Simulation summary

* CuBeGaSe3 in Cm, Ga_Be, at the allowed chemical potentials that minimize its formation energy: r2SCAN with HSE06 band edges (remark: further charges may be stable) defect formation energy at the valence band maximum (q = +1) -0.21 eV, defect formation energy at the valence band maximum (q = -1) 2.82 eV